Computed values

Q: What does r2SCAN meta-GGA give for Ti3MoPt (Cmcm, no. 63)?
A: The bulk modulus is 180 GPa.

Task: estimate the r2SCAN+U result for SmFe3(BO3)4 (R32).
Answer: bulk modulus 181 GPa

Task: estimate the r2SCAN meta-GGA result for ThMg2 (Fd-3m, no. 227).
Answer: bulk modulus 51 GPa

Q: What does r2SCAN+rVV10 give for Y6InAs2Se3 (C2/m)?
A: The bulk modulus is 75 GPa.

Q: What does r2SCAN meta-GGA give for HoCuS2 (Pnma)?
A: The bulk modulus is 80 GPa.

Task: estimate the r2SCAN meta-GGA result for Sc2RhPt (P4/mmm, no. 123).
Answer: bulk modulus 151 GPa

Task: estimate the r2SCAN meta-GGA result for Sr2Pt3GaSi4 (P-4m2, no. 115).
Answer: bulk modulus 116 GPa

Task: estimate the r2SCAN meta-GGA result for Pd4Au3Sn2 (C2/m).
Answer: bulk modulus 149 GPa

Q: What does r2SCAN meta-GGA give for Cd2(AsO4)F (C2/c, no. 15)?
A: The bulk modulus is 94 GPa.

Task: estimate the r2SCAN meta-GGA result for Zr3C2 (R-3m).
Answer: bulk modulus 143 GPa

Task: estimate the r2SCAN meta-GGA result for CaPtGa (Pnma, no. 62).
Answer: bulk modulus 92 GPa

Q: What does r2SCAN meta-GGA give for Nd3Si2S8Br (C2/c, no. 15)?
A: The bulk modulus is 52 GPa.

Task: estimate the r2SCAN meta-GGA result for La5Y2In (Fmm2).
Answer: bulk modulus 34 GPa

Q: What does r2SCAN+U give for Bi3CrO7 (C2221, no. 20)?
A: The bulk modulus is 137 GPa.

Q: What does r2SCAN meta-GGA give for CoNi2Pt4Cu (P4mm, no. 99)?
A: The bulk modulus is 228 GPa.

Q: What does r2SCAN meta-GGA give for LaNiRhSn2 (P4/nmm, no. 129)?
A: The bulk modulus is 110 GPa.

Task: estimate the r2SCAN meta-GGA result for ZrNiAuAl (P63mc, no. 186).
Answer: bulk modulus 157 GPa

In experiments on CaCO3 (calcite, R-3c), the bulk modulus is 76.8 GPa (isotropic polycrystal average).
Task: estimate the r2SCAN meta-GGA result for CaCO3 (P-1).
Answer: bulk modulus 64 GPa

Q: What does r2SCAN meta-GGA give for Nb2V3Fe (P63/mmc)?
A: The bulk modulus is 189 GPa.

Measurements on TaSe2 (phase not stated) find a bulk modulus of 44 GPa.
Task: estimate the r2SCAN+rVV10 result for 4Hb-TaSe2 (P63/mmc, no. 194).
Answer: bulk modulus 46 GPa

Q: What does r2SCAN meta-GGA give for LaCuIn2 (I4/mmm)?
A: The bulk modulus is 61 GPa.

Task: estimate the r2SCAN meta-GGA result for SrIn2Ga2 (I4/mmm, no. 139).
Answer: bulk modulus 50 GPa

Q: What does r2SCAN+U give for Sr6Fe5O15 (P1)?
A: The bulk modulus is 98 GPa.

Q: What does r2SCAN meta-GGA give for Ca6As2ON (P4/mmm, no. 123)?
A: The bulk modulus is 63 GPa.